r2SCAN+rVV10 run on Sc3AsSe2 (Immm, No. 71) finished: K0 = 90 GPa
r2SCAN+rVV10 run on SrPb2Bi (P4/mmm) finished: magnetization M = 0.0 μB/atom
r2SCAN+rVV10 run on Cu15Mg8Ge8NbTe32 (I-4, No. 82) finished: density = 5.39 g cm⁻³, energy above the convex hull of competing phases = 82 meV atom⁻¹, cohesive energy per atom = 3.34 eV/atom, DOS at the Fermi level = 0.18 per eV per atom
r2SCAN run on Hf2TcCo (Fm-3m, No. 225) finished: volume = 16 Å^3/atom
r2SCAN run on Rb2NaH3SeO6 (R3, No. 146), no spin finished: density = 3.82 g cm⁻³, cohesive energy per atom = 3.46 eV/atom
the study of a defect (r2SCAN+rVV10, against HSE06's band edges) run on Ag2HgSiSe4 (I-42m, No. 121), point defect Co_i finished: E_f(defect) at EF = (EV + EC)/2 for the most favorable chemical potentials = 0.96 eV, interstitial formation energy at mid-gap (elemental reference) = 0.66 eV
r2SCAN run on Zr5Ge2As2 (Cmce) finished: volume = 20 Å^3/atom
LDA run on ZrNb5C4 (C2/m, No. 12), point defect B_i finished: interstitial boron binding energy = 1.63 eV, lattice volume expansion due to a single boron interstitial = 4.9 Å3, ΔM_tot of the cell on adding one B atom = 0.00 Bohr magnetons
r2SCANh run on Zn12ZrGe5O24 (P1, No. 1) finished: magnetization M = 0.0 μB/atom
r2SCAN run on Hf6CN2 (P-31m, No. 162), no spin finished: density = 12.99 g cm⁻³, cohesive energy per atom = 7.31 eV/atom, DOS at the Fermi level = 0.815 per eV per atom
r2SCAN run on Ba8Bi15SbO48 (P312) finished: E_form = -1.5 eV/atom
r2SCAN run on Ta11NbN12 (R32) finished: E_form = -1.3 eV/atom
r2SCAN+rVV10 run on ZrSnO4 (Cmmm) finished: DOS effective mass of electrons mde = 0.41 m0, hole density-of-states effective mass = 1.75 m0, smallest vertical gap to the next band up among states near the conduction band edge = 2.05 eV, minimum directional electron effective mass = 0.37 m0, electron effective mass in the heaviest direction = 0.49 m0, absolute CBM offset between spin channels = 0.00 eV
the study of adsorption in HSE06 (starting from r2SCAN's structures) run on Pt4Cu3Al (I4/mmm, No. 139), (114) facet finished: ΔE_S* (HSE06) = -1.244 eV
r2SCAN run on Al24RuB7N32 (P1, No. 1) finished: volume = 10 Å^3/atom
r2SCAN run on LaLuIr4 (F-43m, No. 216) finished: density = 16.43 g cm⁻³, energy above the convex hull of competing phases = 59 meV atom⁻¹, cohesive energy per atom = 6.91 eV/atom, DOS at the Fermi level = 0.46 per eV per atom